Computed values

Crystal & Space group & Case & Functional & Remark & Result \\
\hline
W & Im-3m & randomly placed Sb atoms on W sites, 3.0 per 100 lattice sites & DFT-PBEsol & - & crystal density 19.3 g/cc; volumetric strain with respect to the ideal crystal with an equal number of sites (error bar of at least 0.5 percentage points) 0.8 % \\
Ni$_{2}$Si (dinickel silicide) & Pnma & randomly distributed C interstitials, 6.2 for every 100 atomic sites of the perfect crystal & DFT-PBEsol & - & crystal density 7.33 g/cc; volumetric strain with respect to the ideal crystal with an equal number of sites (error bar of at least 0.5 percentage points) 5.0 % \\
Ru (ruthenium metal) & P6$_{3}$/mmc & randomly distributed Sb_Ru substitutional defects, 12.0 for every 100 atomic sites of the perfect crystal & DFT-PBEsol & - & crystal density 12.3 g/cc; volumetric strain with respect to the ideal crystal with an equal number of sites (error bar of at least 0.5 percentage points) 5.9 % \\
Ir (iridium) & Fm$\bar{3}$m & randomly distributed Re_Ir substitutional defects, 12.0 for every 100 atomic sites of the perfect crystal & DFT-PBEsol & - & crystal density 22.5 g/cc; volumetric strain with respect to the ideal crystal with an equal number of sites (error bar of at least 0.5 percentage points) 0.2 % \\
calcium and niobium co-doped tetragonal-phase HfO$_{2}$ (P42/nmc), at 6.25% and 12.5% of cation sites, respectively & - & relaxed lattice parameters and positions (zero stress), one Hf$_{26}$Nb$_{4}$Ca$_{2}$O$_{64}$ SQS, no configurational averaging & r²SCAN+rVV10 & the tetragonal cell is distorted, and is tetragonal only on average & crystal density 9.408 g/cc \\
tetragonal (P42/nmc) HfO2 with Sc on 9.38% of the cation sites and V on 9.38% of the cation sites & - & stress-free, one quasi-random Hf26Sc3V3O64 cell & r²SCAN+rVV10 & the tetragonal cell is distorted, and is tetragonal only on average & crystal density 9.377 g/cc \\
solid Fe(C11H11ClSi) (C11H11ClSi has SMILES C[Si](Cl)(c1ccc[cH-]1)c1ccc[cH-]1) & - & molecular crystal, space group Cc, Z = 2×2 in the conventional C-centred cell & rev-vdW-DF2 & - & ρ$_{calc}$ 1.662 g/cc; lattice parameter along the unique axis 10.125 Å; wavenumber of the softest optical mode at Γ 38 cm^-1 \\
solid Fe(C10H14O2)(CO)3 (C10H14O2 has SMILES CCCC(=O)OC1=CC=CCC1) & - & 4 formula units per primitive cell of the P21/c molecular crystal & rev-vdW-DF2 & - & ρ$_{calc}$ 1.579 g/cc; lattice parameter along the unique axis 19.956 Å; wavenumber of the softest optical mode at Γ 22 cm^-1 \\
calcium and tungsten co-doped tetragonal-phase ZrO$_{2}$ (P42/nmc), at 3.12% and 3.12% of cation sites, respectively & - & relaxed lattice parameters and positions (zero stress), one Zr$_{30}$CaWO$_{64}$ SQS, no configurational averaging & r²SCAN+rVV10 & - & crystal density 6.128 g/cc; effective polar-mode frequency 213 cm^-1 \\
amorphous Zr41Si11N48 & - & - & DFT (r2SCAN) & not checked against measurements; a learned potential made the glass & density 5.44 g/cm³; rough bulk modulus 140 GPa \\
CuAl$_{2}$ (copper dialuminide) & I4/mcm & randomly distributed In_Al substitutional defects, concentration 37% on the aluminum sublattice, 24.8 per 100 sites overall & DFT-PBEsol & - & crystal density 6.18 g/cc; volumetric strain with respect to the ideal crystal with an equal number of sites (error bar of at least 0.5 percentage points) 13.0 % \\
tetragonal (P42/nmc) HfO2 with Mg on 3.12% of the cation sites and Nb on 6.25% of the cation sites & - & stress-free, one quasi-random Hf29Nb2MgO64 cell & r²SCAN+rVV10 & - & crystal density 10.097 g/cc \\
polar o-ZrO$_{2}$ co-doped on the cation sublattice with Ba (3.12%) and W (3.12%) & - & relaxed lattice parameters and positions (zero stress), one Zr$_{30}$BaWO$_{64}$ SQS, no configurational averaging & r²SCAN+rVV10 & - & crystal density 6.159 g/cc; effective polar-mode frequency 287 cm^-1 \\
monoclinic (P21/c) ZrO2 with Sn on 6.25% of the cation sites & - & clamped to the polar phase's (001) plane at +2% biaxial strain, in its own lowest orientation, one quasi-random Zr30Sn2O64 cell & r²SCAN+rVV10 & - & crystal density 5.882 g/cc; effective polar-mode frequency 345 cm^-1 \\
wurtzite ZnO doped with 25% Mn on the cation sites & - & relaxed lattice parameters and positions (zero stress), one Zn$_{36}$Mn$_{12}$O$_{48}$ SQS, no configurational averaging & r²SCAN+rVV10 & an electronic state is unsure & crystal density 5.424 g/cc \\
solid Cu4(O2CCF3)4 & - & molecular crystal, space group P21/c, 4 formula units per primitive cell, an ordered model of a disordered crystal & rev-vdW-DF2 & - & ρ$_{calc}$ 2.790 g/cc; lattice parameter along the unique axis 14.906 Å \\
HfO$_{2}$:(Al,H) in the polar Pca2₁ phase, 6.25% cation-site Al and 3.12% anion-site H & - & relaxed lattice parameters and positions (zero stress), one Hf$_{30}$Al$_{2}$O$_{62}$H$_{2}$ SQS, no configurational averaging & r²SCAN+rVV10 & - & crystal density 10.171 g/cc; effective polar-mode frequency 315 cm^-1 \\
polar orthorhombic (Pca21) Hf0.5Zr0.5O2 with Ba on 3.12% of the cation sites and Ta on 6.25% of the cation sites & - & stress-free, one quasi-random Zr15Hf14Ta2BaO64 cell & r²SCAN+rVV10 & - & crystal density 8.262 g/cc; effective polar-mode frequency 297 cm^-1 \\
Al$_{3}$Sc (scandium trialuminide) & Pm$\bar{3}$m & randomly distributed Ti_Sc substitutional defects, concentration 48% on the scandium sublattice, 12.0 per 100 sites overall & DFT-PBEsol & - & crystal density 3.27 g/cc; volumetric strain with respect to the ideal crystal with an equal number of sites (error bar of at least 0.5 percentage points) -4.7 % \\
NiSi (nickel monosilicide) & Pnma & randomly distributed Hf_Si substitutional defects, concentration 24% on the silicon sublattice, 12.0 per 100 sites overall & DFT-PBEsol & the lattice partly rebuilt itself on relaxing; a cell changed shape, which a film might not allow; not fully relaxed & crystal density 8.13 g/cc; volumetric strain with respect to the ideal crystal with an equal number of sites (error bar of at least 0.5 percentage points) 6.0 % \\
vacancy-compensated N-doped Hf$_{0.5}$Zr$_{0.5}$O$_{2}$ (monoclinic, P21/c) with 3.12% N on anion sites and 1.56% vacancies on O sites & - & coherent with the (111) plane of the polar phase at +2% biaxial strain, in its own most stable orientation, one SQS supercell (Hf$_{16}$Zr$_{16}$O$_{61}$N$_{2}$) & r²SCAN+rVV10 & - & crystal density 8.191 g/cc; effective polar-mode frequency 342 cm^-1 \\
solid Cr(C12H20N)2 (C12H20N has SMILES CC(C)(C)c1ccc(C(C)(C)C)[n-]1) & - & molecular crystal, space group P-421c, 4 formula units per primitive cell & rev-vdW-DF2 & - & ρ$_{calc}$ 1.197 g/cc; lattice constant a 8.605 Å; lattice constant c 30.614 Å \\
Al-doped m-ZrO$_{2}$ (P21/c, 6.25% cation substitution, 1.56% of O sites vacant for charge compensation, dopants filling successive cation planes normal to the polar-phase c axis) & - & Zr$_{30}$Al$_{2}$O$_{63}$ cell at its equilibrium lattice parameters & r²SCAN+rVV10 & - & crystal density 5.659 g/cc; effective polar-mode frequency 347 cm^-1 \\
Cu2Al3 & P-3m1 & randomly placed Al atoms on Cu sites, 6.0 per 100 lattice sites, or 15% of the Cu sites & DFT-PBEsol & a cell changed shape, which a film might not allow; it may no longer have this structure & crystal density 4.29 g/cc; volumetric strain with respect to the ideal crystal with an equal number of sites (error bar of at least 0.5 percentage points) 4.9 % \\